Hg2 Pb4 S5 Se1 (space group P3m1)
functional: DFT (LDA)
computed E_g: 0.16 eV